Computed values

DD-RSH-CAM gives Ni on Cd's site in Mg3CdTe4 (P-43m) (an ordered alloy) a minimum Ni–Te interatomic distance in charge state 0 of 2.71 Å, a Ni displacement from the ideal lattice site, charge state 0 of 0.09 Å, a minimum Ni–Te interatomic distance in charge state -1 of 2.66 Å and a Ni displacement from the ideal lattice site, charge state -1 of 0.03 Å.